DFT results

PBE0@PBE gives a sheet of ZrNCl (-0.75% uniaxial strain in its plane, at right angles to a shortest lattice vector) an E_vac − E_CBM of 3.92 eV. PBEsol gives a nanosheet of LaLuGeI2 (biaxially strained in plane by -1.2%) (remark: doubtful) an E_vac − E_CBM of 4.36 eV. PBEsol gives a nanosheet of BiSb3Se6 an E_vac − E_CBM of 4.98 eV. LDA predicts that a nanosheet of ordered Hf0.8Zr0.2S2 (uniaxial strain of +3% in the sheet plane, transverse to the shortest primitive vector) has an E_vac − E_CBM of 5.43 eV. LDA gives a nanosheet of ScGeBiTe4 (remark: doubtful) an E_vac − E_CBM of 5.08 eV. HSE06 predicts that a nanosheet of SnS2 has an E_vac − E_CBM of 4.91 eV. PBEsol gives a nanosheet of BiInTe3 (remark: doubtful) an E_vac − E_CBM of 4.68 eV. HSE06@PBE gives a nanosheet of ordered Sn0.5Ge0.5Bi2Te4 an E_vac − E_CBM of 4.13 eV. PBE predicts that a nanosheet of HfPt2SSe5 (remark: doubtful) has an E_vac − E_CBM of 4.74 eV. PBE+D3 predicts that a nanosheet of ordered As2S1.5Se1.5 (remark: doubtful) has an E_vac − E_CBM of 4.72 eV. LDA predicts that a nanosheet of ZrSn3S8 (biaxially strained in plane by -1.2%) has an E_vac − E_CBM of 6.13 eV. PW91 predicts that a sheet of PtPdSe2S2 (+1.5% uniaxial strain along a shortest lattice vector) (remark: doubtful) has an E_vac − E_CBM of 4.59 eV. PBEsol gives a nanosheet of ordered HfNCl0.75Br0.25 (remark: doubtful) an E_vac − E_CBM of 4.12 eV. HSEsol gives a nanosheet of BiSbTe3 (remark: doubtful) an E_vac − E_CBM of 4.34 eV. PBE gives a sheet of HfZrS2Se2 (+1% biaxial strain in its plane) (remark: doubtful) an E_vac − E_CBM of 5.11 eV. vdW-DF predicts that a nanosheet of ordered Hg0.5Cd0.5Cl2 has an E_vac − E_CBM of 4.94 eV. LDA gives a nanosheet of ordered In0.5Ga0.5S0.5Se0.5 (biaxially strained in plane by +1%) (remark: doubtful) an E_vac − E_CBM of 4.67 eV. PBEsol gives a nanosheet of GeSe (uniaxial Δa/a0 = +2.4%, with a the shortest lattice vector) (remark: doubtful: the k-points may have missed a band edge, or a crossing of bands) an E_vac − E_CBM of 3.55 eV. r2SCAN gives a nanosheet of GeBi2Te4 (biaxially strained in plane by +3%) (remark: doubtful) an E_vac − E_CBM of 4.66 eV. r2SCAN+rVV10 gives a nanosheet of ordered Hf0.5Zr0.5S2 an E_vac − E_CBM of 5.20 eV. PBEsol predicts that a sheet of MoS2 (-1.6% uniaxial strain in its plane, at right angles to a shortest lattice vector) has an E_vac − E_CBM of 4.02 eV. PBE gives a nanosheet of Hf2SnS3Se3 (biaxially strained in plane by -1.5%) an E_vac − E_CBM of 5.42 eV. PBEsol predicts that a nanosheet of FePTe3 has an E_vac − E_CBM of 4.68 eV. PBEsol gives a nanosheet of ordered W0.25Mo0.75S2 (uniaxial Δa/a0 = +4.5% at fixed transverse dimensions, with a the shortest lattice vector) an E_vac − E_CBM of 4.49 eV. PBE gives a sheet of Cu2MnBr6 (+3% biaxial strain in its plane) an E_vac − E_CBM of 6.03 eV. PBE gives a sheet of WSSe (remark: doubtful) an E_vac − E_CBM of 3.24 eV. PBEsol predicts that a nanosheet of MoSe2 has an E_vac − E_CBM of 3.77 eV. PBE gives a nanosheet of ordered MoS0.5Se1.5 (remark: doubtful) an E_vac − E_CBM of 3.66 eV. HSE06 predicts that a sheet of VOBr (remark: doubtful: this k-mesh is coarse for a metal) has an E_vac − E_CBM of 4.48 eV. HSE06 gives a sheet of HfSeTe (+1.5% biaxial strain in its plane) an E_vac − E_CBM of 4.58 eV. r2SCAN predicts that a nanosheet of ordered ZrS1.5Se0.5 has an E_vac − E_CBM of 5.25 eV. HSE06 predicts that a nanosheet of ordered Zr0.5Ti0.5SnS4 has an E_vac − E_CBM of 6.12 eV.